Calculated properties

At the ωB97M-V/SMD//B3LYP-D4 with 12 explicit outer waters and a learned potential's vibrations level, the aqueous conversion of [Sc(C2H6O7P2)(H2O)5]⁺ (capped octahedral, singlet, ligand bound by 2 phosphoryl O, protonated at alcohol O and phosphoryl O ×2) to [Sc(C2H6O7P2)(H2O)5]⁺ (pentagonal bipyramidal, singlet, ligand bound by 2 phosphoryl O, protonated at alcohol O and phosphoryl O ×2) (ligand, in any protonation state: 1-hydroxyethane-1,1-diphosphonate) (remark: not checked against measurements; unsure by about 10 kJ/mol) shows a ΔG°(25 °C) of 17.0 kJ/mol.
According to r²SCAN-D4/SMD//B3LYP-D4 with no outer waters, the aqueous conversion of [Mg(C6H5O7)(H2O)3]⁻ (octahedral, singlet, ligand bound by 1 alcohol OH and 2 carboxyl O, protonated at coordinated alcohol O) to [Mg(C6H5O7)(H2O)4]⁻ (octahedral, singlet, ligand bound by 1 alcohol OH and 1 carboxyl O, protonated at coordinated alcohol O) (balanced by liquid water; ligand, in any protonation state: citrate) (remark: not checked against measurements) has a ΔG°(25 °C) of 18.5 kJ/mol.
According to r²SCAN-D4/SMD//B3LYP-D4 with no outer waters, the aqueous conversion of [Cu(C2H3O2)(OH)(H2O)3] (square pyramidal, doublet, ligand bound by 1 carboxyl O) to [Cu(C2H3O2)(OH)(H2O)2] (square pyramidal, doublet, ligand bound by 2 carboxyl O) (balanced by liquid water; ligand, in any protonation state: acetate) (remark: not checked against measurements) has a ΔG°(25 °C) of 3.4 kJ/mol.
According to ωB97M-V/SMD//B3LYP-D4 with no outer waters, the aqueous conversion of [CrCl2(H2O)3] (square pyramidal, quintet) to [CrCl2(H2O)4] (octahedral, quintet) (balanced by liquid water) (remark: not checked against measurements) has a ΔG°(25 °C) of 9.3 kJ/mol.
According to PBE0-D3(BJ)/SMD//B3LYP-D4 with no outer waters, the aqueous conversion of [Zn(C7H6N2)(H2O)5]²⁺ (octahedral, singlet, ligand bound by 1 ring N, protonated at ring N) to [Zn(C7H6N2)(H2O)4]²⁺ (trigonal bipyramidal, singlet, ligand bound by 1 ring N, protonated at ring N) (balanced by liquid water; ligand, in any protonation state: benzimidazole) (remark: not checked against measurements) has a ΔG°(25 °C) of 3.5 kJ/mol.
According to r²SCAN-D4/SMD//B3LYP-D4 with no outer waters, the aqueous conversion of [BiF3(H2O)2] (distorted square pyramidal, singlet) to [BiF3(H2O)] (seesaw, singlet) (balanced by liquid water) (remark: not checked against measurements) has a ΔG°(25 °C) of 0.2 kJ/mol.
According to LC-ωPBE-D3(BJ)/SMD//B3LYP-D4 with no outer waters, the aqueous conversion of [Ti(CH3O3S)(OH)3(H2O)2] (distorted octahedral, singlet, ligand bound by 1 sulfuryl O) to [Ti(CH3O3S)(OH)3(H2O)] (trigonal bipyramidal, singlet, ligand bound by 1 sulfuryl O) (balanced by liquid water; ligand, in any protonation state: methanesulfonate) (remark: not checked against measurements) has a ΔG°(25 °C) of 9.8 kJ/mol.
At the ωB97M-V/SMD//B3LYP-D4 with no outer waters level, the aqueous conversion of [RuO(O2)(OH)3]⁻ (trigonal bipyramidal, triplet, ligand bound by 1 O) to [RuO2(HO2)(OH)2]⁻ (trigonal bipyramidal, singlet, ligand bound by 1 O, protonated at O) (balanced by liquid water; ligand, in any protonation state: peroxide) (remark: not checked against measurements; a ligand is largely a radical, so the oxidation state is only formal) shows a ΔG°(25 °C) of 49.8 kJ/mol.
At the PBE0-D3(BJ)/SMD//B3LYP-D4 with no outer waters level, the aqueous conversion of [In(C3H5NO2S)(H2O)4]⁺ (distorted octahedral, singlet, ligand bound by 1 amine N and 1 thiol S) to [In(C3H5NO2S)(H2O)3]⁺ (octahedral, singlet, ligand bound by 1 amine N, 1 carboxyl O and 1 thiol S) (balanced by liquid water; ligand, in any protonation state: L-cysteinate) (remark: not checked against measurements) shows a ΔG°(25 °C) of -10.1 kJ/mol.
According to LC-ωPBE-D3(BJ)/SMD//B3LYP-D4 with no outer waters, the aqueous conversion of [Hf(H3SiO4)(OH)3(H2O)2] (distorted octahedral, singlet, ligand bound by 1 O, protonated at O ×3) to [Hf(H3SiO4)(OH)3(H2O)] (trigonal bipyramidal, singlet, ligand bound by 1 O, protonated at O ×3) (balanced by liquid water; ligand, in any protonation state: silicate) (remark: not checked against measurements) has a ΔG°(25 °C) of 7.3 kJ/mol.
At the LC-ωPBE-D3(BJ)/SMD//B3LYP-D4 with no outer waters level, the aqueous conversion of [Ni(P2O7)(H2O)4]²⁻ (octahedral, triplet, ligand bound by 2 phosphoryl O) to [Ni(P2O7)(H2O)5]²⁻ (octahedral, triplet, ligand bound by 1 phosphoryl O) (balanced by liquid water; ligand, in any protonation state: pyrophosphate) (remark: not checked against measurements) shows a ΔG°(25 °C) of 30.1 kJ/mol.
At the PBE0-D3(BJ)/SMD//B3LYP-D4 with no outer waters level, the aqueous conversion of C2H6O7P2²⁻ (singlet, protonated at alcohol O and phosphoryl O ×2) to C2H6O7P2²⁻ (singlet, closed by a hydrogen bond from an acidic OH to another of its oxygens, protonated at alcohol O and phosphoryl O ×2) (ligand, in any protonation state: 1-hydroxyethane-1,1-diphosphonate) (remark: not checked against measurements) shows a ΔG°(25 °C) of -21.4 kJ/mol.
According to ωB97M-V/SMD//B3LYP-D4 with 12 explicit outer waters and a learned potential's vibrations, the aqueous conversion of [CuF(H2O)3] (tetrahedral, singlet) to [CuF(H2O)] (linear, singlet) (balanced by liquid water) (remark: not checked against measurements; unsure by about 10 kJ/mol) has a ΔG°(25 °C) of 11.0 kJ/mol.
According to ωB97M-V/SMD//B3LYP-D4 with no outer waters, the aqueous conversion of [TiO(C3H2O4)(OH)2]²⁻ (distorted square pyramidal, singlet, ligand bound by 2 carboxyl O) to [Ti(C3H2O4)(OH)4]²⁻ (trigonal bipyramidal, singlet, ligand bound by 1 carboxyl O) (balanced by liquid water; ligand, in any protonation state: malonate) (remark: not checked against measurements) has a ΔG°(25 °C) of 23.0 kJ/mol.
At the PBE0-D3(BJ)/SMD//B3LYP-D4 with no outer waters level, the aqueous conversion of [Cu(C2H3O2)(H2O)5]⁺ (octahedral, doublet, ligand bound by 1 carboxyl O) to [Cu(C2H3O2)(H2O)4]⁺ (square pyramidal, doublet, ligand bound by 1 carboxyl O) (balanced by liquid water; ligand, in any protonation state: acetate) (remark: not checked against measurements) shows a ΔG°(25 °C) of -2.8 kJ/mol.
At the ωB97M-V/SMD//B3LYP-D4 with no outer waters level, the aqueous conversion of [WO2(HPO4)(OH)(H2O)2]⁻ (distorted octahedral, singlet, ligand bound by 1 phosphoryl O, protonated at phosphoryl O) to [WO2(HPO4)(OH)(H2O)]⁻ (octahedral, singlet, ligand bound by 2 phosphoryl O, protonated at phosphoryl O) (balanced by liquid water; ligand, in any protonation state: phosphate) (remark: not checked against measurements) shows a ΔG°(25 °C) of -8.5 kJ/mol.